{"compound": "vacant O site near the interface of SiO₂ on 4H-SiC (0001) and (000-1)", "system": "3.1 Å inside the amorphous SiO₂ layer from interface 1, which it forms with the Si face ((0001)) of 4H-SiC, at a site with 2 bonds to Si", "method": "HISS", "remark": "one site in one model; a metastable level in HSE06; the same calculation in HSE06 missed its lab check", "trap energy E_T − E_V for the +2/+1 transition, with E_V of 4H-SiC [eV]": 1.47, "trap energy E_T − E_V for the +1/0 transition, with E_V of 4H-SiC [eV]": 0.53}